Simulation summary

C4H5BrClN3 (P-1, #2), pressure: 0.5 GPa by HSE06+D3(BJ) → computed smallest direct gap 3.403 eV